Bi₄PdRh₃Sr₂ (P4̄m2)
functional: r²SCAN+rVV10
Bi 6p PDOS per atom integrated over occupied states: 3.5
DOS-weighted average of E − E_F over occupied Bi 6p states: -3.33 eV

MnCaOS (Pnma)
functional: DFT (r2SCAN)
hull distance: 0.0 meV per atom
E_coh: 4.98 eV atom⁻¹
calculated density: 3.28 g/cm^3

SrAgF6 (R-3m)
functional: DFT (r2SCAN)
ħω_p (intraband, unscreened): 1.86 eV
lowest bare plasma energy over all polarisations: 1.53 eV
lowest bulk plasmon energy: 1.23 eV
spectral width of the transmission window above the plasmon: 0.78 eV
solar absorptance α_s (opaque): 75 %
daylight transmission at 10 nm thickness: 77 %

FeCo2B (Pnma)
functional: DFT (r2SCAN)
elastic constant C44: 86.1 GPa
elastic constant C55: 128 GPa
elastic constant C66: 173 GPa

ReCs₂I₆ (Fm3̄m)
functional: r²SCAN+rVV10
mean Bader basin volume V_Bader of Cs: 38.5 Å3
mean Bader basin volume V_Bader of Re: 17.3 Å3
mean Bader basin volume V_Bader of I: 45.9 Å3

CuRb₅As₂ (P6₃/mmc)
functional: r²SCAN+rVV10
nearest-neighbour Cu–As distance: 2.31 Å
nearest-neighbour Rb–As distance: 3.43 Å
nearest-neighbour Rb–Cu distance: 3.43 Å

Cs2HgFeBr6 (I4/mmm)
functional: r²SCAN+U+rVV10 shifted to the HSE06 gap
ordinary refractive index at 589 nm: 2.06
n_c(589 nm): 2.63

C₂₀H₁₅N₂OP (P1̄)
functional: r²SCAN+rVV10
⟨q_Bader⟩(C): -0.02 e
⟨q_Bader⟩(H): 0.08 e
⟨q_Bader⟩(P): 3.21 e
⟨q_Bader⟩(O): -1.51 e
⟨q_Bader⟩(N): -1.25 e

ZnPd₂Y₃ (P3̄m1)
functional: DFT (r2SCAN)
width of the hyperbolic frequency range: 0.00 eV
average imaginary part of the interband relative permittivity (800–2500 nm): 24

GaZnPt₂Sc₄ (R3̄m)
functional: DFT (r2SCAN)
V_zz(Zn): -0.24 ×10²¹ V/m²
zinc electric field gradient (EFG) asymmetry parameter: 0.00
absolute value of the nuclear quadrupole coupling constant of zinc: 0.700 MHz
highest Zn NQR frequency: 0.210 MHz
V_zz(Ga): 0.28 ×10²¹ V/m²
gallium electric field gradient (EFG) asymmetry parameter: 0.00

VSr₂F₆ (P2₁/c)
functional: r²SCAN+U
absolute value of the nuclear quadrupole coupling constant of vanadium: 1.97 MHz
highest V NQR frequency: 0.404 MHz

V4Mo2O13 (P1)
functional: r²SCAN+U
⟨q_Bader⟩(V): 2.08 e
⟨q_Bader⟩(Mo): 2.78 e
⟨q_Bader⟩(O): -1.07 e

Ni3PtGe2 (P4mm)
functional: DFT (r2SCAN)
calculated band gap including spin-orbit coupling: 0.00 eV

ErSF (P4/nmm)
functional: DFT (r2SCAN)
Er 5d PDOS per atom integrated over occupied states: 1.5
occupied Er 5d band center relative to the valence band maximum: -4.07 eV
S 3p PDOS per atom integrated over occupied states: 4.7
occupied S 3p band center relative to the valence band maximum: -1.95 eV
F 2p PDOS per atom integrated over occupied states: 5.6
occupied F 2p band center relative to the valence band maximum: -6.10 eV

MoNa₃H₈ (I4̄2m)
functional: hybrid DFT (HSE06)
largest absolute integrated magnetization in any Mo atomic sphere: 0.38 μ_B

Sn₄CuPdBa₂ (Amm2)
functional: DFT (r2SCAN)
real part of the dielectric constant at a wavelength of 633 nm: 0.16
imaginary part of the dielectric constant at a wavelength of 633 nm: 13

AgPdBF₆ (P1)
functional: r²SCAN with spin–orbit coupling
valence-band spin splitting: 170 meV
spin splitting of the conduction band: 6 meV

HgLi₂GeF₈ (C2/m)
functional: DFT (r2SCAN)
⟨q_Bader⟩(Li): 0.93 e
⟨q_Bader⟩(Hg): 1.32 e
⟨q_Bader⟩(Ge): 2.81 e
⟨q_Bader⟩(F): -0.75 e

GaRh₂Ba₂ (R3̄m)
functional: r²SCAN+rVV10
heat of formation: -0.5 eV atom⁻¹

Ga₃CoY₈ (P6₃mc)
functional: DFT (r2SCAN)
magnetic moment per atom: 0.0 μB per atom

FeMnBr₄ (C2/m)
functional: r²SCAN+U+rVV10
hole effective mass along the b axis: 1.1 mₑ
m_h* (∥ a): 1.8 mₑ

PuBa₂O₅ (C2/c)
functional: r²SCAN+U
atomic volume: 18 Å3/atom

Y₈SiTe₄S₃ (R3̄m)
functional: r²SCAN+rVV10
4d-projected local density of states at the Fermi level per eV per yttrium atom: 0.66
3p-projected local density of states at the Fermi level per eV per silicon atom: 0.11
5s-projected local density of states at the Fermi level per eV per tellurium atom: 0.006
5p-projected local density of states at the Fermi level per eV per tellurium atom: 0.095
3p-projected local density of states at the Fermi level per eV per sulfur atom: 0.050

FeAl2S4 (I-42m)
functional: hybrid DFT (HSE06)
calculated band-gap energy: 3.3 eV

BiLa₂CaN (P4/mmm)
functional: r²SCAN+rVV10
ρλ along the worst axis: 15.1 ×10⁻¹⁶ Ω m²

Zr₂CaH₇ (I4mm)
functional: DFT (r2SCAN)
heat of formation: -0.6 eV atom⁻¹

LaKSiSe₄ (P2₁)
functional: r²SCAN+rVV10
elastic constant C46: -0.6 GPa

Rh₃Fe (I4/mmm)
functional: DFT (r2SCAN)
Fe 3d PDOS per atom integrated over occupied states: 6.4
DOS-weighted average of E − E_F over occupied Fe 3d states: -3.67 eV
Rh 4d PDOS per atom integrated over occupied states: 8.3
DOS-weighted average of E − E_F over occupied Rh 4d states: -2.88 eV

Zr₆CO₂ (P3̄1m)
functional: DFT (r2SCAN)
atomic volume: 16 Å3/atom

Bi₄Rh₄Nb₃Li (I4̄2m)
functional: r²SCAN shifted to the HSE06 gap
ordinary refractive index at 589 nm: 6.66
n_c(589 nm): 6.25

Ag₃ScSr₂Sb₄ (P4̄m2)
functional: r²SCAN+rVV10
interband part of Im ε(ω) at a photon energy of 0.5 eV: 12
interband part of Im ε(ω) at a photon energy of 0.75 eV: 4.9
interband part of Im ε(ω) at a photon energy of 1 eV: 4.5
interband part of Im ε(ω) at a photon energy of 1.25 eV: 5.4
interband part of Im ε(ω) at a photon energy of 1.5 eV: 7.0
interband part of Im ε(ω) at a photon energy of 2 eV: 11

Ru₃NiAs₆P₂ (P2/m)
functional: DFT (r2SCAN)
atomic volume: 16 Å3/atom